Simulation summary

We ran r2SCAN+rVV10 on rev-vdW-DF2 geometries on an ordered monolayer of the thiol C11H22S (R-SH → RS* + ½ H2, R = undec-10-enyl) on clean Cu(100) (3.94 molecules per nm², 1 per cell) (remark: this kind of calculation missed its lab check; without the metal adatoms that real thiolates bind; such changes were mostly too negative) and found that its change in work function after coating (Δφ) is -1.23 eV.